{"formula": "MgW2CoP4", "sg": "No. 166", "xc": "r²SCAN+rVV10", "net magnetization [Bohr magnetons per atom]": 0.00}
{"formula": "CoNi2P", "sg": "No. 82", "xc": "r²SCAN+rVV10", "atomic volume [Å³/atom]": 10.7}
{"formula": "TiV2Pd9", "sg": "P-3m1", "xc": "r²SCAN", "shear modulus [GPa]": 88, "tensile modulus [GPa]": 227}
{"formula": "Ba3FeWN5", "sg": "No. 62", "xc": "r²SCAN", "ρ_calc [g/cc]": 6.19, "energy above the lowest-energy combination of other phases [meV atom⁻¹]": 179, "E_coh [eV per atom]": 5.03}
{"formula": "LaBiSbO6", "sg": "No. 2", "xc": "r²SCAN+rVV10", "ρ_calc [g/cc]": 7.32, "energy above the lowest-energy combination of other phases [meV atom⁻¹]": 107, "E_coh [eV per atom]": 5.01}
{"formula": "PdB3", "sg": "No. 164", "xc": "r²SCAN", "net magnetization [Bohr magnetons per atom]": 0.00}
{"formula": "Bi3GaTe6", "sg": "No. 12", "xc": "r²SCAN+rVV10", "atomic volume [Å³/atom]": 34.6}
{"formula": "magnesium metasilicate", "sg": "No. 51", "xc": "r²SCAN", "net magnetization [Bohr magnetons per atom]": 0.00}
{"formula": "Ga2B", "sg": "No. 12", "xc": "r²SCAN", "net magnetization [Bohr magnetons per atom]": 0.00}
{"formula": "MgIr2Zn5", "sg": "No. 107", "xc": "r²SCAN", "ρ_calc [g/cc]": 10.94, "energy above the lowest-energy combination of other phases [meV atom⁻¹]": 42, "E_coh [eV per atom]": 3.21, "D(E_F) [per eV per atom]": 0.30}
{"formula": "BaSrIn4", "sg": "No. 44", "xc": "r²SCAN", "E_form [eV per atom]": -0.62}
{"formula": "CaAg4MgO4", "sg": "No. 2", "xc": "r²SCAN", "atomic volume [Å³/atom]": 13.4}
{"formula": "SrAuSnF7", "sg": "No. 7", "xc": "r²SCAN", "computed band gap [eV]": 1.27}
{"formula": "Nb2SiO5", "sg": "P-1", "xc": "r²SCAN", "ρ_calc [g/cc]": 5.14, "E_coh [eV per atom]": 6.70}
{"formula": "BaYAuSe3", "sg": "No. 63", "xc": "r²SCAN+rVV10", "net magnetization [Bohr magnetons per atom]": 0.00}
{"formula": "GeTeS", "sg": "P-1", "xc": "r²SCAN+rVV10", "E_form [eV per atom]": -0.22}
{"formula": "TaBeB", "sg": "No. 187", "xc": "r²SCAN", "atomic volume [Å³/atom]": 9.9}
{"formula": "BiGaO2", "sg": "No. 194", "xc": "r²SCAN+rVV10", "atomic volume [Å³/atom]": 13.9}
{"formula": "FeMoO4", "sg": "P21212", "xc": "r²SCAN+U", "net magnetization [Bohr magnetons per atom]": 0.00}
{"formula": "Ba4CuN3", "sg": "No. 14", "xc": "r²SCAN", "atomic volume [Å³/atom]": 25.1}
{"formula": "AlTa3N6", "sg": "No. 63", "xc": "r²SCAN", "E_form [eV per atom]": -1.23}
{"formula": "ZnGe(NH3)2S3", "sg": "R3", "xc": "HSE", "computed E_g^dir [eV]": 3.41, "ρ_calc [g/cc]": 1.48, "energy above the lowest-energy combination of other phases [meV atom⁻¹]": 6}
{"formula": "LiGe", "sg": "No. 166", "xc": "r²SCAN", "computed band gap [eV]": 0.00}
{"formula": "BaCu3NbO5", "sg": "No. 107", "xc": "r²SCAN", "ρ_calc [g/cc]": 5.09, "energy above the lowest-energy combination of other phases [meV atom⁻¹]": 292, "E_coh [eV per atom]": 5.13, "D(E_F) [per eV per atom]": 0.15}
{"formula": "YMg3P3", "sg": "No. 162", "xc": "r²SCAN+rVV10", "ρ_calc [g/cc]": 2.75, "E_coh [eV per atom]": 3.94}
{"formula": "BiRuO3F2", "sg": "No. 15", "xc": "HSE", "computed band gap [eV]": 1.23}
{"formula": "Fe2GaVO6", "sg": "No. 146", "xc": "r²SCAN+U", "ρ_calc [g/cc]": 5.43, "energy above the lowest-energy combination of other phases [meV atom⁻¹]": 23}
{"formula": "W2CuSn", "sg": "No. 143", "xc": "r²SCAN", "atomic volume [Å³/atom]": 19.2}
{"formula": "Mo2PdCu", "sg": "No. 129", "xc": "r²SCAN", "E_form [eV per atom]": -0.04}
{"formula": "Mg3NiSb", "sg": "P2", "xc": "r²SCAN+rVV10", "E_form [eV per atom]": -0.21}
{"formula": "Fe2Pd3Al6", "sg": "P-3m1", "xc": "r²SCAN", "ρ_calc [g/cc]": 6.26, "energy above the lowest-energy combination of other phases [meV atom⁻¹]": 49, "E_coh [eV per atom]": 4.50, "D(E_F) [per eV per atom]": 0.49}
{"formula": "zinc tin arsenide", "sg": "No. 160", "xc": "r²SCAN+rVV10", "bulk modulus K [GPa]": 62}